Simulation summary

reduced-density amorphous InGaZnO4 (ρ = 4.75 g cm⁻³), Zn atom (neighbours O at 1.93, 1.94 and 2.02 Å; H at 1.78 and 1.80 Å; nearest metal Zn at 2.83 Å; 1.78 Å from the defect) at an O vacancy holding two H (charge +1; as two H on metals; the missing O was bonded to 1 In and 3 Zn; nearest metals Zn at 1.8 Å, In at 2.0 Å, Zn at 2.1 Å, Zn at 3.0 Å and Zn at 3.1 Å)
functional: r2SCAN meta-GGA
remark: a learned potential made the glass; the structure isn't a minimum in HSE06; the isotropic part lacks core polarization; this form is never the stable one in HSE06
⁶⁷Zn Fermi contact coupling constant: -53.6 MHz
⁶⁷Zn HFC tensor principal value of least magnitude: -36.9 MHz
intermediate-magnitude ⁶⁷Zn A-tensor principal component: -55.1 MHz
principal value of A(⁶⁷Zn) with the largest magnitude: -68.7 MHz